{"compound": "LaZn2Al2", "space_group": "I4/mmm, no. 139", "system": "structure optimized with r2SCAN", "method": "PBEsol + Boltzmann transport with a constant mean free path", "remark": "the same calculation in r2SCAN missed its lab check; a component's sign depends on the scattering that is assumed", "low-field ordinary Hall constant at 295 K for a field applied along the a direction (positive if hole-like) [×10⁻¹⁰ m³/C]": 8.13, "ordinary weak-field Hall coefficient at 295 K with the field along the c axis (negative for electron-like carriers) [×10⁻¹⁰ m³/C]": 1.92, "direction-averaged ordinary low-field Hall coefficient R_H at 295 K (negative for electrons) [×10⁻¹⁰ m³/C]": 6.06}
{"compound": "CaGa4", "space_group": "I4/mmm, no. 139", "system": "structure optimized with r2SCAN", "method": "HSE06 hybrid DFT", "ballistic-limit conductance per cross-sectional area, current crossing the (001) plane [×10¹⁵ S/m²]": 0.191, "ballistic-limit conductance per cross-sectional area, current crossing the (100) plane [×10¹⁵ S/m²]": 0.425, "ballistic-limit conductance per cross-sectional area, current crossing the (110) plane [×10¹⁵ S/m²]": 0.410, "ballistic-limit conductance per cross-sectional area, current crossing the (101) plane [×10¹⁵ S/m²]": 0.399, "ballistic-limit conductance per cross-sectional area, current crossing the (111) plane [×10¹⁵ S/m²]": 0.397}
{"compound": "AlBr_ads → Al_ads + Br_ads on the (321) surface of molybdenum", "method": "harmonic transition-state theory on RPBE//rev-vdW-DF2", "log10 k_fwd (s⁻¹) at 200 °C": 11.4, "log10 k_fwd (s⁻¹) at 300 °C": 11.5, "log10 k_fwd (s⁻¹) at 400 °C": 11.6, "lg(k_rev/s⁻¹) at 300 °C, site-normalised, unit coverages": 7.7, "base-10 logarithm of the reactive sticking coefficient at 300 °C": 0.0}
{"compound": "amorphous SiO2 surface with an OH density of 4.1 nm⁻²", "system": "reaction O-H* + MoO2Cl2 → O-MoO2Cl* + HCl at a full inhibitor layer of benzotriazole (bound by benzotriazole + OH* → C6H4N3* + H2O; 2.1 per nm²), less one molecule per cell,, A = 1.45 nm², P = 10 Pa", "method": "transition-state theory on rev-vdW-DF2//r²SCAN+rVV10", "remark": "not checked against measurements; one patch of a glass that a learned potential made; the reference layer relaxed to a lower form; the slab has a lower form; with estimated vibrations", "common logarithm of the net per-site reaction rate in s⁻¹ at 250 °C, competition from other reactions ignored": -3.1, "common logarithm of the net per-site reaction rate in s⁻¹ at 400 °C, competition from other reactions ignored": -2.5, "common logarithm of the net per-site reaction rate in s⁻¹ at 550 °C, competition from other reactions ignored": -2.1}